Q: What does r2SCAN give for zinc substituted for copper at the (101)[010] symmetrical tilt grain boundary in theta-CuAl2 (site of lowest segregation energy, one solute atom per 0.92 nm²) (remark: a lower structure of the clean boundary exists)?
A: The shortest Zn–Cu interatomic distance involving the solute is 2.48 Å, the shortest Zn–Al interatomic distance involving the solute is 2.53 Å and the Zn solute Voronoi volume is 13.6 Å³.